DFT results

When Hf3Se4Te2 (C2/m) (-3% biaxial strain in the (100) plane) is calculated with LDA, the electronic density of states near the Fermi level (within about 0.2 eV) is 0.184 states/eV per atom.
We ran SevenNet-0 (machine-learned potential) on Hf5Pd3 (P4/mmm) (on the lattice of Hf5Ni3) (remark: without LO-TO splitting) and found that its highest phonon wavenumber at q = 0 (without LO–TO splitting) is 157 cm^-1.
We ran r2SCAN on ordered Ge0.5Si5.5C (R3m) (-0.8% uniaxial strain along [0001]) and found that its mean strain normal to the load axis is 0.172 %.
When PdSbAs (Pmn21) (+1.6% biaxial strain in the (001) plane, other dimensions held) is calculated with PBEsol, the electronic density of states near the Fermi level (within about 0.2 eV) is 0.417 states/eV per atom, the strain energy is 7.802 meV/atom and the mean in-plane stress (negative in compression) is 3.615 GPa.
We ran PBEsol on Sr2SeF2 (I4/mmm) and found that its average volume per atom is 20.2 Å³/atom.
We ran HSE06 on Na2RuI6 (R-3) and found that its directional harmonic mean hole mass ⟨1/mh*⟩⁻¹ is 0.500 m0 and its highest spin magnetic moment among all atomic sites is 1.769 μ_B.
We ran PET-OMat-S (machine-learned potential) on Fe2Pt3Co (C2/m) and found that its average volume per atom is 13.8 Å³/atom.
We ran PET-OMat-S (machine-learned potential) on MgScInSi (Pmmm) and found that its K0 is 65 GPa.
We ran PBEsol on La3O4I (P4/mmm) and found that its static εr is 18.2.
When ZnPbF6 (R-3) is calculated with optPBE-vdW, the formation enthalpy is -2.19 eV/atom.
When Si5CGe4 (I-4m2) is calculated with r2SCAN, the electronic density of states near the Fermi level (within about 0.2 eV) is 0.029 states/eV per atom.
We ran PBEsol on AgZn2I5 (P1) (at 1.5 GPa) and found that its lowest Γ-point phonon frequency excluding acoustic modes (imaginary reported as negative) is 23.03 cm^-1, its orientationally averaged electronic relative permittivity εr,∞ is 5.693 and its orientationally averaged refractive index in the long-wavelength limit is 2.386.